{"formula": "pristine Cu(100)", "case": "ordered monolayer of the alkyne C10H18 (R-C≡CH → RCC* + ½ H2, R = octyl), 1-molecule cell, 3.94 molecules/nm²", "xc": "rev-vdW-DF2", "remark": "this kind of calculation missed its lab check", "monolayer thickness (from the uncoated surface's top atom to the molecules', not counting H) [Å]": 8.6}
{"formula": "unmodified HfO2(001) in the monoclinic phase", "case": "ordered monolayer of the phosphonic acid C11H25O4P (R-PO(OH)2 → RPO3H* + H*, R = 11-hydroxyundecyl, H* on a surface anion), 2-molecule cell, 2.53 molecules/nm²", "xc": "rev-vdW-DF2", "remark": "this kind of calculation missed its lab check; protons moved, so the layer isn't quite the equation's product; includes a rearrangement of the surface", "monolayer thickness (from the uncoated surface's top atom to the molecules', not counting H) [Å]": 8.8}
{"formula": "pristine W(110)", "case": "ordered monolayer of the sulfonic acid C6H6O3S (R-SO3H → RSO3* + ½ H2, R = phenyl), 2-molecule cell, 4.72 molecules/nm²", "xc": "rev-vdW-DF2", "remark": "this kind of calculation missed its lab check", "monolayer thickness (from the uncoated surface's top atom to the molecules', not counting H) [Å]": 7.2}
{"formula": "pristine (0001) face of the α polymorph of Al2O3", "case": "ordered monolayer of the sulfonic acid C8H18O3S (R-SO3H → RSO3* + H*, R = octyl, H* on a surface anion), 1-molecule cell, 2.56 molecules/nm²", "xc": "rev-vdW-DF2", "remark": "this kind of calculation missed its lab check", "monolayer thickness (from the uncoated surface's top atom to the molecules', not counting H) [Å]": 7.9}
{"formula": "pristine Mo(110)", "case": "ordered monolayer of the phosphonic acid C8H19O3P (R-PO(OH)2 → RPO3* + H2, R = octyl), 2-molecule cell, 4.09 molecules/nm²", "xc": "rev-vdW-DF2", "remark": "this kind of calculation missed its lab check", "monolayer thickness (from the uncoated surface's top atom to the molecules', not counting H) [Å]": 10.6}
{"formula": "pristine Ru(0001)", "case": "ordered monolayer of the thiol C6H6S (R-SH → RS* + ½ H2, R = phenyl), 1-molecule cell, 3.17 molecules/nm²", "xc": "rev-vdW-DF2", "remark": "this kind of calculation missed its lab check", "monolayer thickness (from the uncoated surface's top atom to the molecules', not counting H) [Å]": 3.8}